Within r2SCAN, AgZn(SeO<sub>4</sub>)<sub>2</sub> in C2/m, monoclinic is found to have a distance to the next valence band of its spin of 0.02 eV.

Rb<sub>2</sub>OsBr<sub>2</sub>Cl<sub>4</sub> in Fmmm, orthorhombic was studied in r²SCAN+rVV10, where its distance to the next valence band of its spin equals 0.45 eV.

Within r²SCAN+U+rVV10, TlCoInCl<sub>6</sub> in C2, monoclinic is found to have a distance to the next valence band of its spin of 0.08 eV.

NaYCoWO<sub>6</sub> in P2<sub>1</sub>, monoclinic was studied in r²SCAN+U, where its distance to the next valence band of its spin equals 0.00 eV.

Within r²SCAN+rVV10, Rb<sub>3</sub>PaPu<sub>3</sub>Se<sub>8</sub> in R-3m, rhombohedral is found to have a distance to the next valence band of its spin of 0.60 eV and a distance to the valence top of the other spin of 1.88 eV.

MnHCO<sub>3</sub> in P2<sub>1</sub>/c, monoclinic was studied in r²SCAN+U+rVV10, where its distance to the next valence band of its spin equals 0.00 eV.

Ba<sub>2</sub>Cu<sub>3</sub>ScO<sub>6</sub> in P4/mmm, tetragonal was studied in r2SCAN, where its distance to the next valence band of its spin equals 0.00 eV.

Rb2TcI2Cl4 in I4/mmm was studied in r²SCAN+rVV10, where its distance to the next valence band of its spin equals 0.00 eV.

In<sub>6</sub>IrO<sub>12</sub> in R-3, rhombohedral was studied in r2SCAN, where its distance to the next valence band of its spin equals 0.00 eV.

Within r²SCAN+U, AgCr<sub>3</sub>O<sub>8</sub> in C2/m, monoclinic is found to have a distance to the next valence band of its spin of 0.03 eV.

Within r2SCAN, NiGaIO<sub>6</sub> in P-31c, trigonal is found to have a distance to the next valence band of its spin of 0.16 eV.

Within r²SCAN+U, MgMnO<sub>2</sub> in Pmmn, orthorhombic is found to have a distance to the next valence band of its spin of 0.00 eV.

Within r²SCAN+U, CoSnO<sub>3</sub> in R3c, rhombohedral is found to have a distance to the next valence band of its spin of 0.00 eV.

AgCrHfS<sub>4</sub> in Cm, monoclinic was studied in r2SCAN, where its distance to the next valence band of its spin equals 0.05 eV.

Within r2SCAN, SrCuP2O7 in P21/c is found to have a distance to the next valence band of its spin of 0.03 eV.

Within r²SCAN+rVV10, rhombohedral Rb3Sc3US8 in R-3m is found to have a distance to the next valence band of its spin of 0.03 eV.